Q: What does DFT (PBEsol) give for Mg2GeO4 in P-3m1?
A: The ε(0) is 9.